First-principles data

In2O3 in C2/m (uniaxially strained by -3% along [100]) was studied in PBE0, where its calculated band gap Eg equals 2.9 eV. Experimentally, unstrained In2O3 (Ia-3) has an optical gap of 3.7 eV.

RaSrSeTe in R3m was studied in HISS, where its calculated band gap Eg equals 2.8 eV.

ordered Zr1.5Ti0.5VC3 in P3m1 (in the Ta3TiV2C6 lattice) was studied in vdW-DF-C09, where its calculated band gap Eg equals 0.0 eV.

Within WC, pyrite-type SiO2 in Pa-3 (at 3 GPa) is found to have a calculated band gap Eg of 4.6 eV. In the lab, SiO2 (phase not stated) at ambient pressure shows a band gap of 9.0 eV (300 K).

Zr3Cu4Si2 in P-62m (in the Zr3Cu4Ge2 lattice) was studied in r2SCAN, where its calculated band gap Eg equals 0.0 eV.

MgCdZnSe3 in P1 was studied in HSE06, where its calculated band gap Eg equals 2.5 eV.

Sc2PdLi in Immm was studied in PBEsol, where its calculated band gap Eg equals 0.0 eV.

Co2Fe3 in C2/m (-2.4% biaxial strain in the (001) plane) was studied in N12, where its calculated band gap Eg equals 0.0 eV.

Within r²SCAN+rVV10, ordered Mg0.25Zn0.75SnAs2 in P1 is found to have a calculated band gap Eg of 0.5 eV.

ordered Sn0.125Ge0.25Si0.625 in R3m was studied in HISS, where its calculated band gap Eg equals 0.9 eV.

Sc2CS in R3m was studied in r²SCANh, where its calculated band gap Eg equals 1.0 eV.

SnSb2O6 in C2/c was studied in AM05, where its calculated band gap Eg equals 0.0 eV.

Within HSE03, CaRhP in P63/mmc is found to have a calculated band gap Eg of 0.0 eV.

ordered Mg0.25Zn0.75Se0.5Te0.5 in P3m1 (at 6 GPa) was studied in r²SCAN0, where its calculated band gap Eg equals 2.9 eV.

Within LDA, Be2SbN3 in Cmc21 (at 10 GPa) is found to have a calculated band gap Eg of 2.0 eV.

Within M06, Sb2Se2Te in R-3m (+1.5% shear, axes [11-20] and [0001]) is found to have a calculated band gap Eg of 1.6 eV.